Calculated properties

* (CH3)2NNH2* dissociating into CH3N(CH2)NH2* and H* on Mo (110) precovered with 1.1 methylbenzene per square nanometre, 1.75 nm² surface supercell: rev-vdW-DF2 (remark: this method missed its lab check on clean surfaces' barriers; the clean surface's cell may differ in width) energy of the transition state less that on the clean surface, both relative to the gas 0.19 eV
* reaction Rh(acac)(cod)* → Rh(cyclo[CCH2CH2CHCHCH2CH2CH])(acac)* + H* on Rh(211) precovered with 5.6 Al per nm², 1.78 nm² cell, acac: acetylacetonate, cod: 1,5-cyclooctadiene: optB88-vdW//rev-vdW-DF2 (remark: the same calculation in rev-vdW-DF2 missed its lab check on clean surfaces' barriers; the clean surface was searched harder than the layer) energy of the transition state less that on the clean surface, both relative to the gas 0.56 eV
* reaction Ru(CH2CHCHCH2)(PhEt)* → Ru(CH2CHCHCH2)* + PhEt* on Ru(10-15) precovered with 11.8 H per nm², 1.69 nm² cell, PhEt: ethylbenzene: RPBE//rev-vdW-DF2 (remark: the clean surface's value is doubtful) energy of the transition state less that on the clean surface, both relative to the gas 1.81 eV
* reaction Ir(C2H4)2(acac)* → Ir(C2H4)(acac)* + C2H4* on Ir(111) precovered with 5.6 CO per nm², 1.61 nm² cell, acac: acetylacetonate: rev-vdW-DF2 (remark: this method missed its lab check on clean surfaces' barriers; it binds differently on the clean surface; the clean surface's value is doubtful) energy of the transition state less that on the clean surface, both relative to the gas 1.11 eV